compound  symmetry  case  method  result
MnNi3  Pmmn  -  DFT (PBEsol)  density 8.904 g/cm³; mean distance to the nearest neighbour 2.461 Å; lattice constant a 4.026 Å; lattice constant b 4.959 Å; lattice constant c 4.315 Å; mean distance from the Ni site to its 12 nearest neighbours 2.478 Å
TlFe2Te3  Cmcm  two-up, two-down spin sequence  LDA (VWN)  density of states within about 0.4 eV of the Fermi level 0.796 states/eV per atom; largest spin moment on one atom 1.734 μB; energy relative to the parallel start -2.656 meV per Fe atom
PdPt2Al4  C2/m  -  optB88-vdW  calculated band gap 0.0 eV
Fe6PtPdNi2  P4mm  -  DFT (PBEsol)  elastic constant C13 171.3 GPa; elastic constant C33 266.0 GPa; elastic constant C44 108.2 GPa; largest spin moment on one atom 2.850 μB; Poisson's ratio (Hill average) 0.319; longitudinal speed of sound in a polycrystal 5.503 km/s